Calculated properties

the reaction Al(CH3)3Cl* + MoO2Cl* → Al(CH3)2Cl* + MoO2(CH3)Cl* on Mo(321) by optB88-vdW//rev-vdW-DF2 (remark: the same calculation in rev-vdW-DF2 missed its lab check; close to its periodic image, so may depend on the cell's size; the barrier may be far too high, as the path may not begin at the reactant's lowest pose; only an estimate, as no saddle converged) -> activation energy relative to the separately adsorbed reactants 0.17 eV
hydroxylated rutile SnO₂(110) at terminal and bridging OH coverages of 4.7 and 4.7 per nm², reaction O-H* + InEt3 → O-InEt2* + C2H6 (first ligand exchange), slab model with a 1.29 nm² lateral cell by rev-vdW-DF2//r²SCAN+rVV10 (remark: not checked against measurements; sensitive to the slab's thickness) -> reaction energy ΔE, separated reactants → separated products, at the most favorable site found -2.07 eV